Simulation summary

Within PBEsol, a nickel-for-palladium substitution in InPdCoHf (space group #216) (substituted fraction x = 1/8) (remark: doubtful: the average over energy may be far from the value at the Fermi level itself, and can even change the other way) is found to have a spin polarization near EF of -8.53 %.
Within HSEsol, Hf substituting for Ta (site 1 of 3) in Ta3Nb2C2N3 (space group P3m1) (1 in 12) is found to have a density of states N(E) averaged over approximately EF ± 0.4 eV of 0.349 states/eV per atom.
Within PBEsol+D3, the Al₂Ga₂NP₃ (112̄0) surface (space group #156) (5.5 Å thick film) (remark: doubtful: it includes the strain energy of another functional's geometry) is found to have a surface energy γ of 0.95 J/m2.
Within r²SCAN, Re substituting for Mn in Sc2Mn2O7 (space group Fd-3m) (1 in 8) is found to have a net magnetic moment of the simulation cell (spin only) of 24 Bohr magnetons and a maximum local spin moment of 2.771 Bohr magnetons.
Within HISS+SOC, the AuSr₂Sb (110) surface (space group #225) (8.2 Å thick film) is found to have an electron affinity of 3.00 eV.
Sn substituting for Si (site 2 of 2) in AuSiAs (space group P1) (1 in 12) was studied in vdW-DF-C09 (remark: doubtful: it includes the strain energy of another functional's geometry), where its substitution energy E_sub equals 0.41 eV.
A neutral Y vacancy in YZnRhGe2 (space group I-4m2) (25-atom cell) was studied in r²SCAN, where its density of states N(E) averaged over approximately EF ± 0.4 eV equals 0.486 states/eV per atom.
Sn₂Sc₆Si (space group #189) was studied in PET-OMAD-S (machine-learned potential), where its isotropic shear modulus μ (Hill approximation) equals 36.72 GPa, its Hill-averaged Young's modulus equals 94.37 GPa, its second-order elastic constant C11 equals 125.5 GPa, its second-order elastic constant C12 equals 47.76 GPa, its second-order elastic constant C13 equals 60.36 GPa and its second-order elastic constant C33 equals 80.81 GPa.
In the lab, CdO (Fm-3m) shows a mean surface energy of 0.5 J/m² (rough surface enthalpy from heat of dissolution of powder, heat of solution calorimetry). the CdO (001) surface (space group #225) (21.2 Å thick film) was studied in LDA (remark: doubtful: it includes the strain energy of another functional's geometry), where its surface energy γ equals 0.90 J/m2.
The (110) surface of TaNb3Ru4 (space group P4/mmm) (6.4 Å film) was studied in PBEsol, where its vacuum work function equals 4.66 eV.
Within PET-MAD-S 1.6 (machine-learned potential), Cu₃Ti₃S₈ (space group #166) is found to have a ΔEf of -1.12 eV per atom.
ordered LiHf₀.₇₅Ti₀.₂₅RhPb (space group #215) was studied in EV93, where its E_onset (α = 10 μm⁻¹) equals 1.552 eV, its optical reflectance for 589 nm light equals 57.10 %, its real part of the complex refractive index at 589 nm equals 5.502, its extinction coefficient at 589 nm equals 3.005, its real part of the complex refractive index at 193 nm equals 1.020 and its extinction coefficient at 193 nm equals 2.274.
Within PBEsol, a neutral In-on-Pd antisite in Zr2Pd2Ag2InAl (space group P-4m2) (32-atom cell, from the pure elements) is found to have an energy of formation of 1.57 eV.
Within PET-MAD-S 1.6 (machine-learned potential), CuCs₂As (space group #63) is found to have a ΔEf of -0.42 eV per atom.
The (100) surface of Mg2Cd3STe4 (space group Imm2) (6.7 Å film) was studied in PBEsol, where its surface energy γ equals 0.33 J/m2.
IrNi3Si2 (space group Pmc21) was studied in TASK, where its density of states N(E) averaged over approximately EF ± 0.4 eV equals 0.266 states/eV per atom.